First-principles data

Formula & Symmetry & Method & ion-clamped dielectric constant & ε0 − ε∞ & Index of refraction (n) & Birefringence & sub-bandgap reflectance & αe [Å³ per formula unit] \\
\hline
ThCu2Ba2Se5 & C2/m, monoclinic & r2SCAN and r2SCAN+rVV10 & 7.09 & 6.80 & 2.66 & 0.206 & 0.206 & 42.0 \\